Simulation summary

crystal	case	theory	Ag-O internuclear distance to the outgoing ligand in the undissociated reactant [angstrom]	Ag-N internuclear distance to the outgoing ligand in the undissociated reactant [angstrom]	total WMBO to the leaving ligand	atoms-in-molecules (AIM) charge on the leaving ligand in the reactant [e]	vertical electronic dissociation energy (unrelaxed fragments) [kJ/mol]
the gas-phase reaction Ag(dmap) → Ag + dmap	dmap: 1-dimethylamino-2-propoxo	PBE0-D3(BJ)	2.098	2.427	0.64	-0.56	223